Te2Se (R3m) by r2SCAN+SOC (remark: The undoped crystal's own electrons and holes change the coefficient by 10 μV/K or more up to 10¹⁹ per cm³ at 600 K and up to 10²⁰ at 900 K, and the second set's often at heavier doping and lower temperature too. Those values, of which some even have their sign reversed, hang on the gap, and on giving electrons and holes the same relaxation time. r2SCAN usually makes a gap too narrow. HSE06 gives these bands a gap of 0.41 eV) => intrinsic σ/τ along the a axis at 300 K 0.0052 ×10¹⁸ per Ω m s, intrinsic σ/τ along the a axis at 600 K 0.40 ×10¹⁸ per Ω m s, intrinsic σ/τ along the a axis at 900 K 2.5 ×10¹⁸ per Ω m s, intrinsic σ/τ along c at 300 K 0.0030 ×10¹⁸ per Ω m s, intrinsic σ/τ along c at 600 K 0.22 ×10¹⁸ per Ω m s, intrinsic σ/τ along c at 900 K 1.3 ×10¹⁸ per Ω m s
SnAu2BaS4 (I222) by r2SCAN+SOC (remark: The undoped crystal's own electrons and holes change the coefficient by 10 μV/K or more up to 10¹⁸ per cm³ at 900 K, and the second set's often at heavier doping and lower temperature too. Those values hang on the gap, and on giving electrons and holes the same relaxation time. r2SCAN usually makes a gap too narrow. HSE06 gives these bands a gap of 1.46 eV) => electrical conductivity per relaxation time σ/τ of the undoped material at 600 K 0.00022 ×10¹⁸ per Ω m s, electrical conductivity per relaxation time σ/τ of the undoped material at 900 K 0.0093 ×10¹⁸ per Ω m s
K3As (P6_3/mmc) by r2SCAN+SOC (remark: The undoped crystal's own electrons and holes change the coefficient by 10 μV/K or more up to 10¹⁹ per cm³ at 600 K and up to 10²⁰ at 900 K, and the second set's often at heavier doping and lower temperature too. Those values, of which some even have their sign reversed, hang on the gap, and on giving electrons and holes the same relaxation time. r2SCAN usually makes a gap too narrow. HSE06 gives these bands a gap of 0.71 eV; The holes are so heavy that they may hop rather than move in bands, which the calculation assumes) => electrical conductivity per relaxation time σ/τ of the undoped material at 600 K 0.11 ×10¹⁸ per Ω m s, electrical conductivity per relaxation time σ/τ of the undoped material at 900 K 0.89 ×10¹⁸ per Ω m s
ZnTe (P6_422) by r2SCAN+SOC (remark: The undoped crystal's own electrons and holes change the coefficient by 10 μV/K or more up to 10¹⁸ per cm³ at 900 K, and the second set's often at heavier doping and lower temperature too. Those values hang on the gap, and on giving electrons and holes the same relaxation time. r2SCAN usually makes a gap too narrow. HSE06 gives these bands a gap of 1.28 eV) => electrical conductivity per relaxation time σ/τ of the undoped material at 600 K 0.00070 ×10¹⁸ per Ω m s, electrical conductivity per relaxation time σ/τ of the undoped material at 900 K 0.026 ×10¹⁸ per Ω m s
BiOSe (I4/mmm) by HSE06+SOC => electrical conductivity per relaxation time σ/τ of the undoped material at 600 K 0.0048 ×10¹⁸ per Ω m s, electrical conductivity per relaxation time σ/τ of the undoped material at 900 K 0.14 ×10¹⁸ per Ω m s
scheelite-type AgIO4 by r2SCAN+SOC (remark: The undoped crystal's own electrons and holes change the coefficient by 10 μV/K or more up to 10¹⁸ per cm³ at 300 K, up to 10²⁰ at 600 K and up to 10²¹ at 900 K, and the second set's often at heavier doping and lower temperature too. Those values, of which some even have their sign reversed, hang on the gap, and on giving electrons and holes the same relaxation time. r2SCAN usually makes a gap too narrow. HSE06 gives these bands a gap of 1.62 eV; The holes are so heavy that they may hop rather than move in bands, which the calculation assumes) => intrinsic σ/τ along the a axis at 300 K 0.0024 ×10¹⁸ per Ω m s, intrinsic σ/τ along the a axis at 600 K 0.32 ×10¹⁸ per Ω m s, intrinsic σ/τ along the a axis at 900 K 1.8 ×10¹⁸ per Ω m s, intrinsic σ/τ along c at 300 K 0.0021 ×10¹⁸ per Ω m s, intrinsic σ/τ along c at 600 K 0.28 ×10¹⁸ per Ω m s, intrinsic σ/τ along c at 900 K 1.6 ×10¹⁸ per Ω m s
Zr2ZnBaN4 (Cmcm) by HSE06+SOC => electrical conductivity per relaxation time σ/τ of the undoped material at 900 K 0.00090 ×10¹⁸ per Ω m s
SnMgAg2Se4 (I-4) by HSE06+SOC => electrical conductivity per relaxation time σ/τ of the undoped material at 900 K 0.0019 ×10¹⁸ per Ω m s
SnAg2SrSe2S2 (C2) by r2SCAN+SOC (remark: The undoped crystal's own electrons and holes change the coefficient by 10 μV/K or more up to 10¹⁸ per cm³ at 600 K and up to 10¹⁹ at 900 K, and the second set's often at heavier doping and lower temperature too. Those values hang on the gap, and on giving electrons and holes the same relaxation time. r2SCAN usually makes a gap too narrow. HSE06 gives these bands a gap of 0.83 eV) => undoped electrical conductivity normalised by relaxation time τ (third principal axis, 300 K) 0.00040 ×10¹⁸ per Ω m s, undoped electrical conductivity normalised by relaxation time τ (third principal axis, 600 K) 0.039 ×10¹⁸ per Ω m s, undoped electrical conductivity normalised by relaxation time τ (third principal axis, 900 K) 0.22 ×10¹⁸ per Ω m s
SrGe3S4 (Pm) by HSE06+SOC => largest principal value of the undoped σ/τ tensor at 600 K 0.00010 ×10¹⁸ per Ω m s, largest principal value of the undoped σ/τ tensor at 900 K 0.0084 ×10¹⁸ per Ω m s, undoped electrical conductivity over relaxation time along the second principal axis at 600 K 7.4e-05 ×10¹⁸ per Ω m s, undoped electrical conductivity over relaxation time along the second principal axis at 900 K 0.0058 ×10¹⁸ per Ω m s, undoped electrical conductivity normalised by relaxation time τ (third principal axis, 600 K) 8.6e-06 ×10¹⁸ per Ω m s, undoped electrical conductivity normalised by relaxation time τ (third principal axis, 900 K) 0.00061 ×10¹⁸ per Ω m s
Ag2GaAlSe4 (I-4) by r2SCAN+SOC => intrinsic σ/τ along the a axis at 900 K 0.0021 ×10¹⁸ per Ω m s, intrinsic σ/τ along c at 900 K 0.0022 ×10¹⁸ per Ω m s
Ca3As2P (P-62m) by HSE06+SOC => intrinsic σ/τ along the a axis at 300 K 0.00046 ×10¹⁸ per Ω m s, intrinsic σ/τ along the a axis at 600 K 0.048 ×10¹⁸ per Ω m s, intrinsic σ/τ along the a axis at 900 K 0.29 ×10¹⁸ per Ω m s, intrinsic σ/τ along c at 300 K 0.0040 ×10¹⁸ per Ω m s, intrinsic σ/τ along c at 600 K 0.45 ×10¹⁸ per Ω m s, intrinsic σ/τ along c at 900 K 2.9 ×10¹⁸ per Ω m s
monoclinic CoSb2 (P21/c) by HSE06+SOC => electrical conductivity per relaxation time σ/τ of the undoped material at 300 K 36 ×10¹⁸ per Ω m s, electrical conductivity per relaxation time σ/τ of the undoped material at 600 K 43 ×10¹⁸ per Ω m s, electrical conductivity per relaxation time σ/τ of the undoped material at 900 K 53 ×10¹⁸ per Ω m s
Bi2Sn2Se5 (P-3m1) by r2SCAN+SOC (remark: The undoped crystal's own electrons and holes change the coefficient by 10 μV/K or more up to 10¹⁹ per cm³ at 300 K, up to 10²⁰ at 600 K and up to 10²⁰ at 900 K, and the second set's often at heavier doping and lower temperature too. Those values hang on the gap, and on giving electrons and holes the same relaxation time. r2SCAN usually makes a gap too narrow. HSE06 gives these bands a gap of 0.14 eV) => intrinsic σ/τ along the a axis at 300 K 0.84 ×10¹⁸ per Ω m s, intrinsic σ/τ along the a axis at 600 K 3.4 ×10¹⁸ per Ω m s, intrinsic σ/τ along the a axis at 900 K 7.5 ×10¹⁸ per Ω m s, intrinsic σ/τ along c at 300 K 0.86 ×10¹⁸ per Ω m s, intrinsic σ/τ along c at 600 K 2.5 ×10¹⁸ per Ω m s, intrinsic σ/τ along c at 900 K 4.1 ×10¹⁸ per Ω m s
HgCd2Te2Se (Cmc21) by HSE06+SOC => electrical conductivity per relaxation time σ/τ of the undoped material at 600 K 0.0016 ×10¹⁸ per Ω m s, electrical conductivity per relaxation time σ/τ of the undoped material at 900 K 0.037 ×10¹⁸ per Ω m s
ordered Mg0.5Hg0.5S (R3m) by HSE06+SOC => electrical conductivity per relaxation time σ/τ of the undoped material at 900 K 0.00021 ×10¹⁸ per Ω m s